gaseous Sn(OiPr)2 by PBE0-D3(BJ) -> shortest Sn-O bond in the coordination sphere of the central atom 1.965 Å, longest tin-oxygen distance from centre to ligand 1.986 Å, intrinsic atomic orbital (IAO) charge of the central Sn atom 0.94 e, net Bader charge on the Sn center 1.30 e
α-cristobalite SiO2(101) with 4.9 single silanols per nm², etch step (*O)3Sn(OH) + HF(g) + H2O(g) → (*O)3SnF + H2O(g) + H2O(g) (HF replacing OH, with H2O as the proton's relay; Sn in place of the reacting Si atom), 1.63 nm² cell by rev-vdW-DF2//r2SCAN+rVV10 (remark: r2SCAN+rVV10 missed its lab check on barriers; a barrierless path may exist; a higher saddle may lie on the way; the saddle covers only a later part of the step) -> ETS (relative to separated reactants) -1.23 eV
amorphous In-Ga-O with In:Ga = 2:1, In atom (with a share of the trapped electrons; neighbours O at 2.12, 2.14, 2.19, 2.36 and 2.64 Å; nearest metal In at 2.84 Å; 1.74 Å from the defect) at an O vacancy (charge 0; the missing O was bonded to 2 In and 1 Ga; nearest metals In at 1.7 Å, In at 1.7 Å, Ga at 2.6 Å, Ga at 3.1 Å and Ga at 3.3 Å) by LAK ΔSCF on r2SCAN geometries (remark: not checked against measurements; a learned potential made the glass; it may ionize in a larger cell) -> In 3d binding energy relative to the average for indium in the defect-free film -0.78 eV
beta-gallium oxide (C2/m), diffusion of interstitial Ar, path: the lowest for long-range travel along one line, charge 0 by PBEsol (remark: not checked against measurements) -> lowest principal value of the elastic dipole difference, saddle point minus orientation-averaged ground state (positive = expansive) -4.8 eV, middle eigenvalue of ΔP = P_saddle − ⟨P_ground state⟩, with ⟨ ⟩ the average over orientations (positive for lattice expansion) 0.2 eV, largest principal value of the saddle-point elastic dipole tensor relative to the orientationally averaged ground-state dipole tensor (positive for lattice expansion) 5.6 eV